Crystal; Symmetry; System; Method; Remark; Result
anatase-type TiO2 doped with 1 Ti-site Ba and 2 O-site F per 16 formula units; -; space group P-4m2, lowest-energy configuration sampled, fully relaxed at zero pressure, a ≤ b in the parent anatase frame; r2SCAN+rVV10; this method missed its lab check; "soft-mode frequency along the a axis 242 cm-1; soft-mode frequency along the b axis 242 cm-1; soft-mode frequency along the c axis 290 cm-1; relative contribution of the soft mode to the lattice dielectric constant along a 0.21; b-axis soft-mode contribution normalized to the b-axis ionic dielectric constant 0.21; fractional soft-mode contribution to ε_ion along c 0.10"
Rh deposition on an Rh(111) substrate by thermal ALD with sequential exposures to RhH(PF3)4 and then CH3CH(CH3)OH; -; doses: 10 Pa for 2 s then 100 Pa for 10 s, with 5 s purges; a mean-field microkinetic model on rev-vdW-DF2 (worse than guessing on published processes); "this model missed its lab check; no growth of Rh, with solid C favoured; that may be false, as this functional puts deposition too far uphill; not yet steady"; net GPC (Rh, 100 °C) 0.027 atoms/nm²
the gas-phase ion-pair formation e⁻ + ZrCl4(py) → ZrCl3(py)⁺ + Cl⁻ + e⁻; -; py: pyridine; ωB97M-V//ωB97X-D3(BJ); not checked against measurements; E_th (thermochemical, 0 K) 6.80 eV
180° domain boundary on (10-10) in wurtzite Ga0.917In0.083N; -; zigzag inversion domain boundary (IDB*), single random configuration of 216 sites; r2SCAN+rVV10; -; "a-axis length of the single-domain crystal 3.206 angstrom; single-domain lattice constant c 5.219 angstrom"
SiCO glass without hydrogen (carbon content 9 at.%, represented by Si42C10O64); -; reaction Si-O + HCl → Si-Cl + H-O of one molecule with one Si-O bond, one typical bond, r = 1.63 Å, θ(Si–O–Si) = 134°, nearest neighbors of attacked Si: 4 O, of leaving O: 2 Si; PBE0-D3(BJ) on r2SCAN+rVV10 geometries; "barely checked against measurements; the glass is a bond-switching model; probably about 0.2 eV too low, to judge by coupled cluster on molecules; the attacked bond doesn't fully break"; "E_TS (vs. free gas + empty glass) 1.61 eV; activation barrier ΔE‡ referenced to the molecule's most stable precursor state at the bond 0.67 eV"
clean Mo(110) surface; -; "N atom (bonded to 2 C and Hf, and to Mo of the surface; one of 3 alike) of intact adsorbed Hf(NMe2)4, adsorbate coverage of 0.89 per nm²"; RPBE ΔSCF on r2SCAN+rVV10 geometries; its lab check passed, but had no case like this; binding energy E_b of the nitrogen 1s level with respect to the Fermi energy after calibration to one experimental line 398.73 eV
gas-phase reaction Ti(OMe)4(OH2) → Ti(OMe)4 + H2O; -; -; CCSD(T)//PBE0-D3(BJ); not checked against measurements; DH_298 (bond dissociation enthalpy) 39.2 kJ/mol
bare Si(100) slab with p(2×2) dimer buckling; -; "C atom (bonded to H and 2 C; one of 2 alike) of intact adsorbed benzene, adsorbate coverage of 0.85 per nm²"; r2SCAN ΔSCF on r2SCAN+rVV10 geometries; -; binding energy E_b of the carbon 1s level with respect to the vacuum level of the surface without adsorbates (calibrated to one measured line) 289.06 eV
non-crystalline Ga2O3; -; "O atom (of a hydroxyl; neighbours Ga at 1.85 Å (which has 4 O), Ga at 1.94 Å (5 O); H at 1.008 Å; 1.01 Å from the defect) at interstitial H (charge +1; as a hydroxyl; nearest metals Ga at 2.2 Å, Ga at 2.3 Å, Ga at 2.6 Å, Ga at 2.9 Å and Ga at 2.9 Å)"; LAK ΔSCF on r2SCAN geometries; "a learned potential made the glass; includes a lasting rearrangement of the glass; without the cell's charged background, about 0.2 eV higher per unit of positive charge"; core-electron binding energy shift ΔCEBE of O 1s from the O mean in the defect-free film 0.84 eV
dissociative ionization of gaseous SnF2I into SnFI + F⁺ + 2 e⁻ by electron impact; -; -; ωB97M-V//ωB97X-D3(BJ); not checked against measurements; E_th (thermochemical, 0 K) 20.40 eV
1T-HfS2; P-3m1; Ge on Hf's site; DD-RSH-CAM; -; "nearest-neighbour Ge–S distance, charge state -2 2.54 angstrom; Ge off-site displacement, q = -2 0.01 angstrom"
graphite (0001); -; one impact of a neutral 5 eV Ar atom, incidence angle 45° from the surface normal, impact parameters 1.90 and 1.47 Å to two top-layer C atoms, slab at 0 K, depth measured from the topmost host atom, positive inward; r2SCAN molecular dynamics; "the total energy wasn't well conserved; one trajectory, not a mean"; "kinetic energy of the substrate at t = 80.6 fs 0.95 eV; kinetic energy of the substrate at t = 98.8 fs 0.99 eV; kinetic energy of the substrate at t = 117 fs 0.79 eV; kinetic energy of the substrate at t = 135.2 fs 0.80 eV; kinetic energy of the substrate at t = 153.3 fs 0.98 eV; kinetic energy of the substrate at t = 194.9 fs 1.40 eV"
hydroxylated monoclinic ZrO2(-111), with 4.5 bridging OH per nm²; -; reaction Mo(CO)6 → MoC6O6* (in which its C bonds to the surface's O), 1.33 nm² cell; r2SCAN+rVV10; this method missed its lab check on barriers; "activation barrier from the adsorbed state 0.81 eV; TS energy relative to separated reactants 0.10 eV"
NiSi; Pnma; Zn migration by the vacancy mechanism, on Si's site, paired with a vacancy of Si, axes b < a < c; RPBE on r2SCAN geometries; the same calculation in r2SCAN missed its lab check; extrinsic diffusion activation energy (fixed vacancy concentration) 1.37 eV
hafnon (hafnium silicate); -; Ge_Hf, charge -1, spin 1/2, about C2v symmetry, nucleus: O with 1 Si at 1.63 Å, 1 Ge at 2.07 Å and 1 Hf at 2.23 Å, 2.07 Å from the atom with the most spin, mean of 2 alike; HSE06 hybrid DFT; this charge is never the stable one; "isotropic part of the ¹⁷O hyperfine tensor -103 MHz; anisotropic ¹⁷O hyperfine coupling constant b (A∥ = a + 2b) -12.7 MHz; integrated spin magnetization in the atom's Voronoi volume 0.082 electrons; integrated s spin density inside the atomic PAW sphere 0.012 electrons; atomic p spin population ρ_p (PAW sphere) 0.064 electrons"
wurtzite AlN containing 37.5 at.% scandium relative to total cations; -; fully relaxed, single Al30Sc18N48 SQS; r2SCAN+rVV10; this method missed its lab check; "high-frequency dielectric constant perpendicular to the c axis 5.05; ε_zz^∞ (z ∥ c) 5.31"
NH3-promoted aqueous Ge-Ge hydrolysis in germanium modeled as the Ge(GeH3)(OH)2-GeH3 cluster; -; microsolvated by 3 extra waters, 1 mol/L etchant, associative route; LC-ωPBE-D3(BJ)/SMD//B3LYP-D4; this method missed its lab check; "ΔG_RC relative to isolated reactants (T = 25 °C) 16.5 kJ/mol; free energy of intermediate 1 (adduct) at 25 °C with respect to the separated reactants 56.6 kJ/mol; Gibbs free energy ΔG at 25 °C of the second transition state, in which the Ge–Ge bond breaks, referenced to infinitely separated reactants 104.9 kJ/mol; ΔG(IM2) relative to isolated reactants (bond cleaved, new group on central atom, T = 25 °C) 95.0 kJ/mol; ΔG‡ for H transfer via TS3 measured from the separated reactants at 25 °C 109.4 kJ/mol; ΔG of the product complex vs. separated reactants (25 °C) 9.9 kJ/mol"
HZO; Pc; Fe_Hf, polar orthorhombic phase, Hf and Zr in alternate (001) planes, charge 0, spin 3, about C1 symmetry, nucleus: Zr with 7 O at 2.02 to 2.29 Å, 3.69 Å from the atom with the most spin; HSE06 hybrid DFT; "hardly checked against measurements for such a metal; a lower, rearranged state exists; the isotropic part lacks core polarization"; axial hyperfine parameter b of ⁹¹Zr (defined by A∥ = a + 2b) -0.26 MHz
clean Cu(111) surface; -; intact adsorbed Ge2H6, adsorbate coverage of 1.14 per nm²; r2SCAN on r2SCAN+rVV10 geometries; "partly dissociated, with a bond stretched by over 18%; at best metastable, as a reacted form is lower"; work function of the adsorbate-covered surface 4.50 eV
substitutional Be on the W site in amorphous W2N; -; site average; r2SCAN meta-GGA; a learned potential made the glass; "magnetic moment of Be 0.0 μ_B; distance between Be and the closest atom 2.28 angstrom"
the gas-phase dissociative electron attachment e⁻ + TaCl2(NH2) → TaCl(NH2) + Cl⁻; -; -; ωB97M-V//ωB97X-D3(BJ); "not checked against measurements; a ground state's spin is unsure; spin-contaminated"; E_th (thermochemical, 0 K) 1.31 eV
the gas-phase dissociative electron attachment e⁻ + NbI4 → NbI3 + I⁻; -; -; CCSD(T)//ωB97X-D3(BJ); not checked against measurements; E_th (thermochemical, 0 K) -0.16 eV
non-crystalline InGaZnO4; -; "O atom (bonded to 2 Ga and 1 Zn; 2.80 Å from the defect) at an O vacancy (charge 0; the missing O was bonded to 1 In and 3 Ga; nearest metals Ga at 1.8 Å, Ga at 2.3 Å, Ga at 2.3 Å, In at 2.4 Å and Ga at 3.6 Å)"; r2SCAN meta-GGA; "such values missed their lab check; a learned potential made the glass; it may ionize in a larger cell"; "¹⁷O quadrupolar coupling constant C_Q 5.21 MHz; EFG asymmetry parameter η 0.43"
interstitial O near the interface of amorphous HfO2 on amorphous InGaZn4O7; -; 3.3 Å into the amorphous InGaZn4O7 from interface 1, bonded to 1 O + 2 Zn at charge 0, bonded to 1 Hf + 3 Zn at charge -2, Fermi level at the VBM of amorphous InGaZn4O7, against O2 molecules; HSE06 hybrid DFT; "one site in one model; includes a wider rearrangement of the stack; the defect moves or rebonds away from this site; not converged with the cell's size; its depth differs with its charge; not checked against measurements"; ΔE_f, charge state -2 3.99 eV
Al_Sc at the Σ11 (113)[1-10] symmetric tilt boundary in L1_2-ordered Al3Sc; -; one antisite atom per 1.11 nm²; GGA-PBEsol; not checked against measurements; ΔW_sep per antisite atom (Rice-Wang, negative for embrittlement), antisite atom in its lowest-energy site on either fracture surface -0.25 eV
Mo((CH3)3CN)2(NH) adsorbed on Mo/N-terminated β-Mo2N(001); -; -; rev-vdW-DF2; -; "q_ads (Bader) -1.09 e; work-function difference between the surface with and without the adsorbate, one adsorbate per 1.62 nm² -0.90 eV; maximum harmonic vibrational wavenumber of the adsorbate 3356 cm-1"
gas-phase dissociative ionization e⁻ + BMe2(OCH2CF3) → BMe2 + OCH2CF3⁺ (rearranged) + 2 e⁻; -; -; PBE0-D3(BJ)//ωB97X-D3(BJ); not checked against measurements; E_th (thermochemical, 0 K) 13.61 eV
S-intercalated hcp Ru(0001) / hcp Ru(0001) junction at 7 S atoms per nm²; -; bottom-up layer sequence, 0° between close-packed rows; r2SCAN meta-GGA; "an idealized interface; a lower structure may exist"; "mean Bader partial charge of S in the interlayer -0.54 e; minimum S-Ru distance 2.24 angstrom"
fluorosilicate glass (SiOF) with 7 atomic percent fluorine (model composition Si36F8O68); -; one NO molecule, permeation bottleneck of one glass cell, within a ring comprising 7 silicon and 7 oxygen atoms, nearest atom of the undisturbed matrix 2.09 Å from the centre, shortest contact 2.61 Å, O to O; r2SCAN+rVV10; "not checked against measurements; the glass is a bond-switching model; the search can miss sites where the gas takes an electron or reacts"; "permeation energy barrier ΔE_perm (top of the easiest pathway through the glass, with the free gas as zero) 0.38 eV; overall diffusion barrier along the optimal minimum-energy path (MEP) through the glass, referenced to the lowest-energy site 0.65 eV; ZPE-corrected minus uncorrected permeation barrier 0.05 eV"
scandium and niobium co-doped tetragonal-phase HfO2 (P42/nmc), at 3.12% and 3.12% of cation sites, respectively; -; fully relaxed, single Hf30ScNbO64 SQS; HSE06 hybrid DFT; "not checked against measurements; the tetragonal cell is distorted, and is tetragonal only on average"; mean electronic dielectric constant 4.41
amorphous SiO2 with a surface OH density of 4.1 nm⁻²; -; "C atom (in C2H2; bonded to H and C, and to Si of the surface) of reacted C2H2 (inserted into a surface Si-O bond), adsorbate coverage of 0.69 per nm²"; r2SCAN ΔSCF on r2SCAN+rVV10 geometries; "its lab check passed, but had no case like this; one small patch, and a learned potential made the glass; the surface is metastable, as it has a lower form; other products may be lower"; binding energy E_b of the carbon 1s level with respect to the vacuum level of the surface without adsorbates (calibrated to one measured line) 289.92 eV
isolated neutral S–Y diatomic system; -; classical trajectories on the repulsive branch of the lowest potential curve found, at the stated c.m. energy; scalar-relativistic PBE0; not checked against measurements; "MTCS at 100 eV 4.02 Å²; MTCS at 300 eV 2.40 Å²; MTCS at 1000 eV 1.15 Å²; MTCS at 3000 eV 0.549 Å²"